* Ba4AsI2Cl (P2/m, no. 10): r2SCAN+rVV10 absorption of a small sphere in water (400 to 700 nm) 11 μm²/μm³, absorption of a small sphere in water (700 to 1350 nm) 32 μm²/μm³
* C20H14MnO10 (P-1): r2SCAN+rVV10 gap slope with pressure -54.6 meV/GPa, calculated gap slope with log volume 1.00 eV, calculated least direct gap slope with log volume 1.00 eV, log moment slope with log volume -0.01, hydrostatic bulk modulus 18.3 GPa